the iron silicide Fe₈Si (space group R-3) (double counting: fixed, bands: pbesol, kelvin: 600) was studied in PBEsol+DMFT at 600 K with a fixed double counting, where its share of the density of states projected onto magnetic ions at the poorer gap edge in dynamical mean-field theory (0 if there is no gap or a wide band sets it) equals 0.00 % and its site-averaged persistent magnetic moment μ_Fe in DMFT equals 1.73 μB.
the magnesium manganese nitride Mg₃Mn₂N₄ (space group C2/c) was studied in r²SCAN, where its atomic volume equals 10.8 Å³ per atom.
Within DD-RSH-CAM with spin-orbit coupling, NaSbO3 (space group I41) is found to have a calculated smallest vertical gap relative to the band gap Eg, both from DD-RSH-CAM of 0.09 eV.
Zn2OS (space group R3m) was studied in r2SCAN+rVV10, where its mass per unit volume equals 4.85 g/cc, its E_hull (compound itself excluded from the hull) equals 157 meV/atom and its E_coh equals 3.49 eV atom⁻¹.
Within r²SCAN, DyMnCo₄ intermetallic (space group P6₃mc) (remark: 4f moments left out) is found to have a net magnetic moment μ of 1.73 Bohr magnetons per atom.
Within r2SCAN+U, the bismuth tungsten oxide BiWO₄ (space group P2/c) is found to have an atomic volume of 13.2 Å³ per atom.
the strontium lanthanum oxide Sr₂LaO₃ (space group P-3m1) was studied in r²SCAN, where its mass per unit volume equals 5.11 g/cc, its E_hull (compound itself excluded from the hull) equals 51 meV/atom, its E_coh equals 5.65 eV atom⁻¹ and its total DOS at the Fermi energy equals 0.09 per eV per atom.
FeOBr (space group Pca2₁) was studied in r2SCAN+U, where its bulk modulus B0 equals 15 GPa.
Pt₂SiS₄ (space group R-3m) was studied in r2SCAN+rVV10, where its mass per unit volume equals 6.14 g/cc, its E_coh equals 4.64 eV atom⁻¹ and its total DOS at the Fermi energy equals 0.24 per eV per atom.
the zinc aluminum tantalum sulfide ZnAl₂TaS₆ (space group Pmc2₁) was studied in r2SCAN+rVV10, where its mass per unit volume equals 4.46 g/cc, its E_hull (compound itself excluded from the hull) equals 25 meV/atom, its E_coh equals 4.79 eV atom⁻¹ and its total DOS at the Fermi energy equals 0.07 per eV per atom.
K₃BAs₂ (space group P4₂/mnm) was studied in SCAN, where its E_f equals -0.37 eV atom⁻¹.
SnSb₂Se₃S (space group Pnma) was studied in r2SCAN+rVV10, where its atomic volume equals 27.3 Å³ per atom.
Within r²SCAN, the manganese aluminum silicide MnAlSi (space group P4/nmm) is found to have a bulk modulus B0 of 135 GPa.
Within r²SCAN, the platinum gold zirconium oxide PtAu₂ZrO₅ (space group P4mm) is found to have a calculated energy gap of 0.00 eV.
Within r²SCAN, P2O5 (space group C2/c) is found to have a net magnetic moment μ of 0.00 Bohr magnetons per atom.
The (102) surface of barium bismuth oxide Ba₅Bi₂O₂ (space group P4/mmm) was studied in r2SCAN+rVV10, where its specific surface energy equals 0.59 J/m^2.
Hf2Ta2B2C3 (space group P-3m1) was studied in r²SCAN, where its atomic volume equals 11.0 Å³ per atom.
Fe2Pd3CuAl6 (space group Immm) was studied in r²SCAN, where its maximum local magnetic moment equals 1.89 μB, its volume magnetization μ0M equals 0.00 T, its abs((N_↑ − N_↓)/(N_↑ + N_↓)) at EF equals 0.00 % and its energy advantage of parallel spin alignment over the best alternative arrangement equals -30 meV per magnetic atom.
the zinc beryllium indium telluride Zn₂BeIn₄Te₉ (space group C2) was studied in r2SCAN+rVV10, where its shear modulus equals 19 GPa and its Young's modulus of elasticity equals 47 GPa.
Within r2SCAN+U, the bismuth iron oxide Bi₂FeO₅ (space group P2₁) is found to have an E_f of -1.33 eV atom⁻¹.
TiMn3RuP4 (space group C2/m) was studied in r2SCAN+rVV10, where its atomic volume equals 13.9 Å³ per atom.
the zinc zirconium sulfide Zn₂ZrS₄ (space group Pm) was studied in r2SCAN+rVV10, where its mass per unit volume equals 3.96 g/cc, its E_hull (compound itself excluded from the hull) equals 25 meV/atom and its E_coh equals 4.39 eV atom⁻¹.
Within r2SCAN+rVV10, TaVSbTe6 (space group P3) is found to have an atomic volume of 29.4 Å³ per atom.
Co2Au2Se5 (space group Pm) was studied in r2SCAN+rVV10 (remark: the magnetic order is undecided), where its maximum local magnetic moment equals 1.12 μB, its volume magnetization μ0M equals 0.13 T, its abs((N_↑ − N_↓)/(N_↑ + N_↓)) at EF equals 69 % and its energy advantage of parallel spin alignment over the best alternative arrangement equals 0.0 meV per magnetic atom.